DFT results

Crystal  Space group  Functional  Result
TlNiTeO6  P4_2nm  r²SCAN+U  mean Bader effective charge Q_B of Tl 1.77 e; mean Bader effective charge Q_B of Ni 1.50 e; mean Bader effective charge Q_B of Te 3.41 e; mean Bader effective charge Q_B of O -1.11 e
Y5TeSe5  C2/m  r²SCAN+rVV10  mean Bader effective charge Q_B of Y 1.78 e; mean Bader effective charge Q_B of Te -1.59 e; mean Bader effective charge Q_B of Se -1.46 e
CsMgTiBr6  C2  r²SCAN+U+rVV10  mean Bader effective charge Q_B of Cs 0.88 e; mean Bader effective charge Q_B of Mg 1.71 e; mean Bader effective charge Q_B of Ti 1.82 e; mean Bader effective charge Q_B of Br -0.74 e
TaRu5Ga4  P4/mmm  r²SCAN  mean Bader effective charge Q_B of Ta 1.41 e; mean Bader effective charge Q_B of Ru -0.71 e; mean Bader effective charge Q_B of Ga 0.53 e
Ba3Fe2TiO9  P6_3mc  r²SCAN+U  mean Bader effective charge Q_B of Ba 1.60 e; mean Bader effective charge Q_B of Fe 1.94 e; mean Bader effective charge Q_B of Ti 2.31 e; mean Bader effective charge Q_B of O -1.22 e
KZnVCl6  C2/c  r²SCAN+U+rVV10  mean Bader effective charge Q_B of K 0.88 e; mean Bader effective charge Q_B of Zn 1.24 e; mean Bader effective charge Q_B of V 1.80 e; mean Bader effective charge Q_B of Cl -0.65 e
BaF  R-3m  r²SCAN  mean Bader effective charge Q_B of Ba 0.91 e; mean Bader effective charge Q_B of F -0.89 e
RbNaSr2Br6  R3  r²SCAN+rVV10  mean Bader effective charge Q_B of Rb 0.85 e; mean Bader effective charge Q_B of Na 0.89 e; mean Bader effective charge Q_B of Sr 1.60 e; mean Bader effective charge Q_B of Br -0.82 e
La21Mn8C12Sb7  Fm-3m  r²SCAN  mean Bader effective charge Q_B of La 1.45 e; mean Bader effective charge Q_B of Mn 0.45 e; mean Bader effective charge Q_B of C -1.77 e; mean Bader effective charge Q_B of Sb -1.83 e
FeCoGaAl  I-4m2  r²SCAN  mean Bader effective charge Q_B of Fe -0.71 e; mean Bader effective charge Q_B of Co -1.08 e; mean Bader effective charge Q_B of Ga -0.03 e; mean Bader effective charge Q_B of Al 1.81 e
Y3RuPt2  Cmmm  r²SCAN  mean Bader effective charge Q_B of Y 1.67 e; mean Bader effective charge Q_B of Ru -1.53 e; mean Bader effective charge Q_B of Pt -1.75 e
ScMnCoSi2  I-4m2  r²SCAN  mean Bader effective charge Q_B of Sc 1.60 e; mean Bader effective charge Q_B of Mn 0.29 e; mean Bader effective charge Q_B of Co -0.47 e; mean Bader effective charge Q_B of Si -0.71 e
CmPdCuSi2  I-4m2  r²SCAN  Bader partial charge averaged over Cm sites 1.48 e; mean Bader effective charge Q_B of Pd -0.90 e; mean Bader effective charge Q_B of Cu -0.16 e; mean Bader effective charge Q_B of Si -0.21 e
SrRh12B6  R-3m  r²SCAN  mean Bader effective charge Q_B of Sr 1.46 e; mean Bader effective charge Q_B of Rh -0.14 e; mean Bader effective charge Q_B of B 0.03 e
K2PtNpO6  I4/mmm  r²SCAN  mean Bader effective charge Q_B of K 0.88 e; mean Bader effective charge Q_B of Pt 1.35 e; mean Bader effective charge Q_B of Np 2.87 e; mean Bader effective charge Q_B of O -1.00 e
BaTiF6  Fm-3m  r²SCAN  mean Bader effective charge Q_B of Ba 1.79 e; mean Bader effective charge Q_B of Ti 2.57 e; mean Bader effective charge Q_B of F -0.73 e
Y3NiAl2  Pnma  r²SCAN  mean Bader effective charge Q_B of Y 1.46 e; mean Bader effective charge Q_B of Ni -2.04 e; mean Bader effective charge Q_B of Al -1.17 e
Sr4RhGa3  Pmm2  r²SCAN  mean Bader effective charge Q_B of Sr 1.27 e; mean Bader effective charge Q_B of Rh -1.68 e; mean Bader effective charge Q_B of Ga -1.13 e
Y2Cu2Sn  Cmmm  r²SCAN  mean Bader effective charge Q_B of Y 1.61 e; mean Bader effective charge Q_B of Cu -0.98 e; mean Bader effective charge Q_B of Sn -1.27 e
WMn2B  Cmcm  r²SCAN  mean Bader effective charge Q_B of W 0.52 e; mean Bader effective charge Q_B of Mn 0.26 e; mean Bader effective charge Q_B of B -1.05 e
YPd2Cu3  P6/mmm  r²SCAN  mean Bader effective charge Q_B of Y 1.81 e; mean Bader effective charge Q_B of Pd -0.72 e; mean Bader effective charge Q_B of Cu -0.12 e
W8Mo2Fe  C2/m  r²SCAN  mean Bader effective charge Q_B of W -0.03 e; mean Bader effective charge Q_B of Mo 0.12 e; mean Bader effective charge Q_B of Fe -0.01 e
La5Ni2Sb  I4/mcm  r²SCAN  mean Bader effective charge Q_B of La 1.00 e; mean Bader effective charge Q_B of Ni -1.59 e; mean Bader effective charge Q_B of Sb -1.82 e
Cs4OsH6  Im-3m  r²SCAN+rVV10  mean Bader effective charge Q_B of Cs 0.71 e; mean Bader effective charge Q_B of Os 0.31 e; mean Bader effective charge Q_B of H -0.52 e